First-principles data

formula; space group; case; functional; result
rocksalt barium sulfide; -; free carriers (electrons); HSE06 with spin–orbit coupling; "thermopower at 300 K for a doping level of 1e+18 cm⁻³ -500 μV/K; thermopower at 300 K for a doping level of 1e+19 cm⁻³ -304 μV/K; thermopower at 300 K for a doping level of 1e+20 cm⁻³ -128 μV/K; thermopower at 300 K for a doping level of 1e+21 cm⁻³ -32 μV/K"
cementite-type Cr3C; -; -; r²SCAN; "average on-site force constant of Cr 226 N/m; average on-site force constant of C 207 N/m"
Ni2Co(PO4)2; P21; calculated at 300 K; r2SCAN+U; "cubic anharmonicity of the forces at classical thermal amplitudes as a percentage of the harmonic term 14; percentage of the inverse lifetime of heat-carrying phonons due to four-phonon collisions 5; percentage of κ_lat carried by phonon coherences 6"
MgGaAlTe2Se2; C2; -; r2SCAN and r2SCAN+rVV10; static dielectric constant κ 9
wurtzite-stannite Li2CdGeS4; -; -; r²SCAN; "Fröhlich coupling constant α for electrons 0.900; e⁻ polaron binding energy 36 meV; m*_pol (electron) 0.34 m_0; ⟨ħω_LO⟩ 39 meV"
Tb3CuSnS7; P63; at 300 K; r²SCAN; "phonon frequency below which 50% of the heat is carried 33 cm⁻¹; phonon frequency below which 90% of the heat is carried 84 cm⁻¹"
LaAs2P; Pm; -; HSE06 with spin–orbit coupling; "electrical conductivity per relaxation time σ/τ of the undoped material at 300 K 1.7 ×10¹⁸ per Ω m s; electrical conductivity per relaxation time σ/τ of the undoped material at 600 K 4.9 ×10¹⁸ per Ω m s; electrical conductivity per relaxation time σ/τ of the undoped material at 900 K 9.6 ×10¹⁸ per Ω m s"
NiSn(PO4)2; P21/m; at 300 K; r2SCAN+U; "median mean free path Λ of thermal energy carriers 59 nm; median group velocity of heat-carrying phonons 3.1 km/s; κ-weighted median phonon relaxation time 18 ps"
SrZrGe2O7; C2; calculated at 600 K; r²SCAN; "κ_lat 1.6 W/m·K; lattice thermal conductivity κl in the absence of isotopic disorder 1.6 W/m·K; lattice thermal conductivity at a crystallite size of 100 nm 1.5 W/m·K; phonon thermal diffusivity Dph 0.59 mm²/s; volumetric specific heat at constant volume 2.72 MJ/(m³ K); heat-capacity-weighted anharmonic phonon linewidth as a percentage of frequency 7.2"
C12H8S4; P-1; -; r2SCAN+rVV10; "average on-site force constant of C 735 N/m; average on-site force constant of H 227 N/m; average on-site force constant of S 223 N/m"
orthorhombic SiP2; Pbam; -; r2SCAN with spin–orbit coupling; electrical conductivity per relaxation time σ/τ of the undoped material at 900 K 0.0026 ×10¹⁸ per Ω m s
Y2MnPdO6; P21/c; -; r2SCAN+U; "Y rms displacement from equilibrium along a, ⟨u_a²⟩^(1/2), at 298 K 0.071 angstrom; root-mean-square displacement of yttrium atoms along b at 298 K 0.063 angstrom; square root of the c-axis mean-square displacement (MSD) of Y at 298 K 0.075 angstrom; Mn rms displacement from equilibrium along a, ⟨u_a²⟩^(1/2), at 298 K 0.058 angstrom; root-mean-square displacement of manganese atoms along b at 298 K 0.056 angstrom; square root of the c-axis mean-square displacement (MSD) of Mn at 298 K 0.058 angstrom"